First-principles data

AlGaCu2Te4 (I-4, No. 82) was studied in DFT (r2SCAN), where its incompressibility equals 55 GPa.
Within DFT (r2SCAN), RuLiRb2H6 (P-3m1, No. 164) is found to have an incompressibility of 17 GPa.